{"formula": "La5NaTe8", "sg": "I-4", "xc": "r²SCAN", "calculated electronic band gap [eV]": 1.48}
{"formula": "stannous chlorofluoride (SnClF)", "sg": "Pnma", "xc": "HSE06+D3", "calculated electronic band gap [eV]": 4.21}
{"formula": "Sc2GeO5", "sg": "P21/c", "xc": "HSE", "calculated electronic band gap [eV]": 5.85}
{"formula": "monocalcium gallate (CaGa2O4)", "sg": "P2_1/c", "xc": "HSE", "calculated electronic band gap [eV]": 4.88}
{"formula": "BiBa2Sb2", "sg": "Immm", "xc": "r²SCAN+rVV10", "calculated electronic band gap [eV]": 0.00}
{"formula": "KH2PO3S", "sg": "Cm", "xc": "HSE06+D3", "calculated electronic band gap [eV]": 6.16}
{"formula": "InSiTe3", "sg": "R-3", "xc": "HSE06+D3", "calculated electronic band gap [eV]": 1.18}
{"formula": "ZrHfSrBaO6", "sg": "F-43m", "xc": "HSE", "calculated electronic band gap [eV]": 5.00}
{"formula": "ZrCs2Se3", "sg": "Cmcm", "xc": "r²SCAN", "calculated electronic band gap [eV]": 1.75}
{"formula": "Ga2MgY2", "sg": "P4/mbm", "xc": "r²SCAN", "calculated electronic band gap [eV]": 0.00}
{"formula": "BeSiAsP", "sg": "Cc", "xc": "HSE", "calculated electronic band gap [eV]": 1.69}
{"formula": "Ga2TeS2", "sg": "I4_1md", "xc": "HSE", "calculated electronic band gap [eV]": 3.02}